With MS1, we obtain for Al4La in No. 139 a DOS near EF (about ±0.2 eV) of 0.488 states/eV per atom. With LDA (VWN), we obtain for HfAg5 in No. 123 a DOS near EF (about ±0.2 eV) of 0.523 states/eV per atom. Calculations on Sc2GeSe in No. 194 with r2SCAN+SOC yield a DOS near EF (about ±0.2 eV) of 0.173 states/eV per atom. With DFT-PBEsol, we obtain for Hg2Al in No. 11 a DOS near EF (about ±0.2 eV) of 0.360 states/eV per atom. With DFT (r2SCAN), we obtain for Zr6PtAg in Pm-3 a DOS near EF (about ±0.2 eV) of 1.051 states/eV per atom. Calculations on InAl3N2P2 in P3m1 with LDA (VWN) yield a DOS near EF (about ±0.2 eV) of 0.090 states/eV per atom. Calculations on BaCa2Mg in P4/mmm with hybrid DFT (HSE06) yield a DOS near EF (about ±0.2 eV) of 1.050 states/eV per atom, a ⟨vF⟩ of 3.260 10⁵ m/s, a G_VRH of 8.87 GPa, a Young's modulus E in the Hill approximation of 22.33 GPa, an elastic constant C11 of 24.13 GPa and an elastic constant C12 of 6.92 GPa. Calculations on Pd2Ag3 in No. 166 with DFT-PBEsol yield a DOS near EF (about ±0.2 eV) of 0.439 states/eV per atom, a G_VRH of 48.65 GPa, a Young's modulus E in the Hill approximation of 131.8 GPa, an elastic constant C11 of 233.5 GPa, an elastic constant C12 of 115.4 GPa and an elastic constant C13 of 103.5 GPa. Calculations on Sc6AlGaN2 in No. 225 with hybrid DFT (HSE06) yield a DOS near EF (about ±0.2 eV) of 0.396 states/eV per atom. With LDA (VWN), we obtain for Y3N in R-3c a DOS near EF (about ±0.2 eV) of 1.194 states/eV per atom. Calculations on Ga2Al2AsSb3 in P3m1 with WC yield a DOS near EF (about ±0.2 eV) of 0.036 states/eV per atom. With DFT-PBEsol, we obtain for TiNi2Al in No. 194 a DOS near EF (about ±0.2 eV) of 0.708 states/eV per atom, a G_VRH of 66.32 GPa, a Young's modulus E in the Hill approximation of 176.2 GPa, an elastic constant C11 of 291.8 GPa, an elastic constant C12 of 115.1 GPa and an elastic constant C13 of 109.5 GPa. In experiments on TiNi2Al (phase not stated), the Young's modulus is 262.3 GPa (reaction phase in brazed joint, nanoindentation).